| Compound | Symmetry | Method | Result | measured |
|---|---|---|---|---|
| Nb2Ge | I4/mmm | r²SCAN | unscreened Drude ħω_p 4.34 eV; smallest eigenvalue of the unscreened plasma frequency tensor 3.53 eV; position of the lowest plasmon resonance 19.52 eV; plasmonic quality factor −ε<sub>1</sub>/ε<sub>2</sub> at 633 nm 0.10; fraction of incident sunlight absorbed by an opaque specimen 40 %; visible light transmittance of a 10 nm film 22 % | - |
| monoclinic C<sub>9</sub>H<sub>8</sub>N<sub>2</sub> | Pc, #7 | HSE06 | calculated E<sub>g</sub> (direct) 4.04 eV; calculated E<sub>g</sub>^SOC 4.04 eV | - |
| C11H9F3N2O3 | P-1 | HSE06 | calculated E<sub>gap</sub> 3.60 eV | - |
| C10H12AgN7O3 | P-1 | r²SCAN+rVV10 | first-neighbor distance r(N–H) 1.01 Å; first-neighbor distance r(C–H) 1.08 Å; first-neighbor distance r(O–N) 1.24 Å; first-neighbor distance r(C–N) 1.33 Å; first-neighbor distance r(Ag–N) 2.16 Å | - |
| orthorhombic Na<sub>2</sub>S·5H<sub>2</sub>O | Cmcm, #63 | r²SCAN+rVV10 | E above hull 0.0 meV per atom; energy of cohesion 3.52 eV/atom; ρ 1.66 g/cm3 | density 1.58 g/cm³ (orthorhombic, 298 K) |
| Cu6ZnSi | P-6m2 | r²SCAN | average Bader volume of Cu 11.5 Å3; average Bader volume of Zn 11.4 Å3; average Bader volume of Si 13.5 Å3 | - |
| orthorhombic FrYbI<sub>3</sub> | Cmcm, #63 | r²SCAN+rVV10 | volume per atom 43.4 Å³ per atom | - |
| cubic Y<sub>12</sub>Pt<sub>6</sub>In | Im-3, #204 | r²SCAN | volume per atom 26.2 Å³ per atom | - |
| Zr2NbAl2 | P4/mbm | r²SCAN | average Bader volume of Zr 16.8 Å3; average Bader volume of Nb 23.3 Å3; average Bader volume of Al 20.6 Å3 | - |
| La4IrPtSe2 | P2/m | r²SCAN+rVV10 | occupation n_5d per La atom 2.0; DOS-weighted average of E − E<sub>F</sub> over occupied La 5d states -2.90 eV; occupation n_4f per La atom 0.2; DOS-weighted average of E − E<sub>F</sub> over occupied La 4f states -2.45 eV; occupation n_5d per Ir atom 8.1; DOS-weighted average of E − E<sub>F</sub> over occupied Ir 5d states -2.52 eV | - |
| rhombohedral K<sub>4</sub>NpPu<sub>3</sub>O<sub>8</sub> | R-3m, #166 | r²SCAN+U | average Bader volume of K 19.4 Å3; average Bader volume of Np 19.4 Å3; average Bader volume of Pu 19.0 Å3; average Bader volume of O 15.9 Å3 | - |
| orthorhombic Y<sub>2</sub>Pt<sub>2</sub>Zn | Immm, #71 | r²SCAN | abs. cross section per particle volume (small sphere in water, 400–700 nm) 25 μm²/μm³; abs. cross section per particle volume (small sphere in water, 700–1350 nm) 5.3 μm²/μm³ | - |